Computed values

According to PBEsol ΔSCF on r2SCAN+rVV10 geometries, a C atom (bonded to 3 H and In, and to Hf of the surface) of intact adsorbed InMe3 on clean monoclinic HfO2(001) surface (0.95 nm⁻² coverage) (remark: not checked against measurements; the surface is metastable, as it has a lower form) has a C 1s XPS chemical shift vs. gas-phase In(CH3)3 (C bonded to 3 H and In) of -0.47 eV.
At the PBEsol ΔSCF on r2SCAN+rVV10 geometries level, a C atom (bonded to 3 H and Pt; one of 3 alike) of intact adsorbed Pt(MeCp)Me3 on pristine cobalt (0001) substrate (1.19 nm⁻² coverage) (remark: not checked against measurements; at best metastable, as a reacted form is lower; the hole is probably overscreened in this small cell; a charge-transfer final state, so the main line may lie higher) shows a C 1s binding energy plus the adsorbate-free surface's work function, minus the 1s binding energy of C bonded to 3 H and Pt in gas-phase Pt(MeCp)Me3 of -0.01 eV.
At the r2SCAN ΔSCF on r2SCAN+rVV10 geometries level, a C atom (in C12H30HfN3; bonded to 2 H, N and C; one of 6 alike) of the adsorbed product of the step O-H* + Hf(NEt2)4 → O-Hf(NEt2)3* + HNEt2 on (101) face of alpha-cristobalite SiO2 carrying 4.9 hydroxyls per square nanometre as single silanols (0.61 nm⁻² coverage) (remark: not checked against measurements; the product may have lower forms) shows a core-level C 1s binding-energy shift (relative to C bonded to 2 H, N and C in gaseous Hf(NEt2)4, a mean over 8 such atoms) of -0.15 eV, an initial-state part of the C 1s shift (relative to C bonded to 2 H, N and C in gaseous Hf(NEt2)4, a mean over 8 such atoms) of 0.41 eV and a final-state (screening) part of the C 1s shift (relative to C bonded to 2 H, N and C in gaseous Hf(NEt2)4, a mean over 8 such atoms) of -0.56 eV.
According to PBEsol ΔSCF on r2SCAN+rVV10 geometries, a C atom (in CH4InO; bonded to 3 H and In) of the adsorbed product of the step O-InMe2* + H2O → O-InMe(OH)* + CH4 (earlier: InMe3 binds at O-H and loses Me as CH4) on hydroxylated rutile SnO2(110) (OH_t 4.7 nm⁻², OH_br 4.7 nm⁻²) (0.78 nm⁻² coverage) (remark: not checked against measurements; the product may have lower forms) has a C 1s XPS chemical shift vs. gas-phase In(CH3)3 (C bonded to 3 H and In) of 0.37 eV.
According to RPBE ΔSCF on r2SCAN+rVV10 geometries, a C atom (bonded to H and 2 C, and to Pd of the surface) of intact adsorbed hexafluoroacetylacetone (enol) on pristine palladium (111) substrate (0.95 nm⁻² coverage) (remark: not checked against measurements) has a core-level C 1s binding-energy shift (relative to C bonded to H and 2 C in gaseous Hhfac, after adding the adsorbate-free surface's work function) of -2.21 eV.
According to PBEsol ΔSCF on r2SCAN+rVV10 geometries, a C atom (bonded to 3 H and N; one of 8 alike) of intact adsorbed Hf(NMe2)4 on bare (10-10) face of AlN (0.59 nm⁻² coverage) (remark: not checked against measurements; partly dissociated, with a bond stretched by over 18%) has a C 1s CLS referenced to C bonded to 3 H and N in free Hf(NMe2)4, average of 8 like atoms of 0.13 eV.
At the r2SCAN ΔSCF on r2SCAN+rVV10 geometries level, a C atom (bonded to 3 H and C; one of 6 alike) of intact adsorbed Mo(NtBu)2(NMe2)2 on bare Cu(111) (coverage 0.67 per nm²) (remark: not checked against measurements; the hole is probably overscreened in this small cell; a charge-transfer final state, so the main line may lie higher) shows a core-level C 1s binding-energy shift (relative to C bonded to 3 H and C in gaseous Mo(NtBu)2(NMe2)2, after adding the adsorbate-free surface's work function) of 0.20 eV and a final-state (screening) part of the C 1s shift (relative to C bonded to 3 H and C in gaseous Mo(NtBu)2(NMe2)2, after adding the adsorbate-free surface's work function) of -1.41 eV.
According to r2SCAN ΔSCF on r2SCAN+rVV10 geometries, a C atom (bonded to H, 2 C and Ru, and to W of the surface; one of 2 alike) of intact adsorbed RuCp2 on pristine tungsten (110) substrate (0.88 nm⁻² coverage) (remark: not checked against measurements; partly dissociated, with a bond stretched by over 18%) has a C 1s core-level shift relative to C bonded to H, 2 C and Ru in gas-phase RuCp2 (adsorbate-free surface's work function added) of -0.91 eV, an initial-state part of the C 1s shift (relative to C bonded to H, 2 C and Ru in gaseous RuCp2, after adding the adsorbate-free surface's work function) of 1.74 eV and a final-state (screening) part of the C 1s shift (relative to C bonded to H, 2 C and Ru in gaseous RuCp2, after adding the adsorbate-free surface's work function) of -2.65 eV.
According to r2SCAN ΔSCF on r2SCAN+rVV10 geometries, a C atom (bonded to H and 2 C, and to Rh of the surface; one of 4 alike) of intact adsorbed HfCp(NMe2)3 on pristine rhodium (111) substrate (1.01 nm⁻² coverage) (remark: not checked against measurements; partly dissociated, with a bond stretched by over 18%) has a core-level C 1s binding-energy shift (relative to C bonded to H, 2 C and Hf in gaseous HfCp(NMe2)3, after adding the adsorbate-free surface's work function) of -0.76 eV, an initial-state part of the C 1s shift (relative to C bonded to H, 2 C and Hf in gaseous HfCp(NMe2)3, after adding the adsorbate-free surface's work function) of 1.90 eV and a final-state (screening) part of the C 1s shift (relative to C bonded to H, 2 C and Hf in gaseous HfCp(NMe2)3, after adding the adsorbate-free surface's work function) of -2.66 eV.
At the PBEsol ΔSCF on r2SCAN+rVV10 geometries level, a C atom (in C2H6N; bonded to 3 H and N; one of 2 alike) of the adsorbed product of the step Ti(NMe2)4 → Ti(NMe2)3* + NMe2* on Ge(100)-p(2×2) (clean, buckled dimers) (0.78 nm⁻² coverage) (remark: not checked against measurements; the product may have lower forms) shows a C 1s binding energy shift with respect to C bonded to 3 H and N in gaseous tetrakis(dimethylamido)titanium, average of 8 such atoms of -0.90 eV.
According to HSE06 ΔSCF on r2SCAN+rVV10 geometries, a C atom (in C6H18N3Zr; bonded to 3 H and N; one of 6 alike) of the adsorbed product of the step Si-H* + Zr(NMe2)4 → Si-Zr(NMe2)3* + HNMe2 on 2×1-reconstructed Si(100) slab with both atoms of every dimer singly H-terminated (0.85 nm⁻² coverage) (remark: not checked against measurements; the product may have lower forms) has a C 1s CLS relative to gas-phase Zr(NMe2)4 reference (C bonded to 3 H and N, mean over 8 atoms) of 0.05 eV.
According to r2SCAN ΔSCF on r2SCAN+rVV10 geometries, a C atom (in C8H13Pt; bonded to 3 H and Pt; one of 2 alike) of reacted Pt(MeCp)Me3 (split into C8H13Pt (on Ga and N) and CH3 (on Ga)) on bare (10-10) face of GaN (1.01 nm⁻² coverage) (remark: not checked against measurements; other products may be lower) has a core-level C 1s binding-energy shift (relative to C bonded to 3 H and Pt in gaseous Pt(MeCp)Me3) of -0.39 eV, an initial-state part of the C 1s shift (relative to C bonded to 3 H and Pt in gaseous Pt(MeCp)Me3) of 0.94 eV and a final-state (screening) part of the C 1s shift (relative to C bonded to 3 H and Pt in gaseous Pt(MeCp)Me3) of -1.33 eV.
At the r2SCAN ΔSCF on r2SCAN+rVV10 geometries level, a C atom (bonded to 3 H and N; one of 8 alike) of intact adsorbed Hf(NMe2)4 on Mo(110)-(2×1)-O (θ = 1/2, 3-fold hollow sites) (0.89 nm⁻² coverage) (remark: not checked against measurements; partly dissociated, with a bond stretched by over 18%; at best metastable, as a reacted form is lower; the hole is probably overscreened in this small cell; a charge-transfer final state, so the main line may lie higher) shows a core-level C 1s binding-energy shift (relative to C bonded to 3 H and N in gaseous Hf(NMe2)4, a mean over 8 such atoms, after adding the adsorbate-free surface's work function) of 0.37 eV and a final-state (screening) part of the C 1s shift (relative to C bonded to 3 H and N in gaseous Hf(NMe2)4, a mean over 8 such atoms, after adding the adsorbate-free surface's work function) of -1.05 eV.
At the PBEsol ΔSCF on r2SCAN+rVV10 geometries level, a C atom (bonded to 3 H and N; one of 2 alike) of intact adsorbed SiMe3(NMe2) on bare In0.5Ga0.5As(110) (coverage 0.69 per nm²) (remark: not checked against measurements; the alloy is an ordered stand-in) shows an E_B(C 1s) − E_B(C 1s of C bonded to 3 H and one N in SiMe3(NMe2) gas) of -0.70 eV.
At the r2SCAN ΔSCF on r2SCAN+rVV10 geometries level, a C atom (bonded to 3 C and Pt) of intact adsorbed Pt(MeCp)Me3 on monoclinic ZrO2(-111) hydroxylated to 4.5 bridged OH groups/nm² (0.75 nm⁻² coverage) (remark: not checked against measurements) shows a core-level C 1s binding-energy shift (relative to C bonded to 3 C and Pt in gaseous Pt(MeCp)Me3) of -0.78 eV, an initial-state part of the C 1s shift (relative to C bonded to 3 C and Pt in gaseous Pt(MeCp)Me3) of 0.20 eV and a final-state (screening) part of the C 1s shift (relative to C bonded to 3 C and Pt in gaseous Pt(MeCp)Me3) of -0.98 eV.
According to r2SCAN ΔSCF on r2SCAN+rVV10 geometries, a C atom (in C2H6In; bonded to 3 H and In; one of 2 alike) of the adsorbed product of the step Si-H* + InMe3 → Si-InMe2* + CH4 on Si0.5Ge0.5(100)-(2×1) with the dangling bond of every dimer atom saturated by one H (0.82 nm⁻² coverage) (remark: not checked against measurements; one random arrangement of the alloy; the product may have lower forms) has a C 1s XPS chemical shift vs. gas-phase In(CH3)3 (C bonded to 3 H and In) of -1.22 eV, an initial state contribution to the C 1s XPS shift relative to C bonded to 3 H and In in InMe3 vapour of 0.45 eV and a screening part of the carbon 1s chemical shift, ref. C bound to 3 H and In in gaseous TMIn of -1.67 eV.